DFT results

With vdW-DF2, we obtain for Ti2WRu in P4/mmm a DOS within ~0.4 eV of EF of 0.857 states/eV per atom. Calculations on the (010) surface of LaIrZn in Pnma (8.3 Å film) with optB88-vdW yield an electron work function of 3.28 eV. With DFT (PBEsol), we obtain for a neutral Al-on-Fe antisite in MnFeAl2 in Cmcm (32-atom cell, from the pure elements) a formation energy of 1.16 eV. Calculations on rhombohedral zinc orthosilicate (Zn2SiO4) in R-3 with DFT (r2SCAN) yield an electron effective mass m* of 0.38 m0. With SCAN+rVV10, we obtain for a (10-10) slab of hexagonal GaScMg in P6_3/mmc (t_film = 4.1 Å) an electron work function of 3.49 eV. Calculations on a neutral interstitial O atom in tetragonal UPS in P4/nmm (supercell of 24 atoms) with DFT (PBEsol) yield a DOS within ~0.4 eV of EF of 1.551 states/eV per atom, a spin polarization near the Fermi level of 61.22 %, a total magnetization of the cell of 16.02 μ_B and a maximum site-projected spin moment of 1.823 μ_B. Calculations on a neutral V-on-Mn antisite in a sheet of VMn3Te8 (36-atom cell) with GAM (remark: doubtful: the moment doesn't fit the electron count, so bands are partly filled on this k-mesh) yield a total magnetization of the cell of 30.17 μ_B and a maximum site-projected spin moment of 3.645 μ_B. With DFT (PBEsol), we obtain for a (100) film of Mg3La2Pd2 (about 14 Å thick (on the ordered crystal's own axes), with Ce for the outermost La) a calculated energy band gap of 0.00 eV. With HISS+SOC, we obtain for a (100) slab of tetragonal ordered In0.2Al0.8Sb in I-4m2 (t_film = 8.8 Å) (remark: doubtful: it includes the strain energy of another functional's geometry) a surface energy per unit area of 0.63 J/m^2. With RS-DDH, we obtain for an Y atom occupying a Sc lattice site (site 3 of 3) in trigonal AlSc5N6 in P-3m1 (on 1 of 20 sublattice sites) a calculated max. energy gap near EF of 0.904 eV and a calculated energy separation between the highest filled and lowest empty states of 0.904 eV. With MS-PBEl, we obtain for a (100) slab of tetragonal SnPd2BaSb in P4/nmm (t_film = 7.0 Å) (remark: doubtful: it includes the strain energy of another functional's geometry) a surface energy per unit area of 0.75 J/m^2. Calculations on a Bi atom occupying a Ba lattice site in scheelite-type barium tungsten oxide (on 1 of 4 sublattice sites) with DFT (PBEsol) yield a length of lattice vector a of 5.614 angstrom, a unit-cell parameter c of 12.29 angstrom, an average nearest-neighbor distance at the 8-coordinate dopant site of 2.675 angstrom and a relative change in volume per atom of -1.905 %. With r2SCAN+rVV10, we obtain for a neutral Se-on-Pt antisite (site 3 of 3) in SnPt3Se8 in P2/m (24-atom cell) a calculated energy separation between the highest filled and lowest empty states of 0.156 eV. Calculations on a (11-20) slab of hexagonal NiCo in P-6m2 (t_film = 6.1 Å) with DFT (LDA) yield a DOS within ~0.2 eV of EF of 1.492 states/eV per atom, a spin polarization near the Fermi level of -77.05 % and a maximum site-projected spin moment of 1.844 μ_B. Calculations on tetragonal RhNb3 in P4/mmm with HISS yield a DOS within ~0.4 eV of EF of 0.592 states/eV per atom. With HISS, we obtain for a (001) slab of tetragonal TaZr4N4 in I4/m (t_film = 4.6 Å) a calculated energy band gap of 0.00 eV.